Simulation summary

Task: estimate the r²SCAN+rVV10 result for Ti$_2$GeSSe$_5$ in P3m1, No. 156.
Answer: density 5.041 g/cm³, mean distance to the nearest neighbour 2.523 Å, lattice constant a 3.529 Å and mean distance from the Ti site to its 6 nearest neighbours 2.547 Å

Q: What does rVV10 give for In2Sb2TeSe5 in Pm?
A: The density is 5.805 g/cm³, the mean distance to the nearest neighbour is 2.832 Å, the lattice constant a is 7.180 Å, the lattice constant b is 4.167 Å, the lattice constant c is 9.829 Å and the β of the conventional cell is 104.4 °.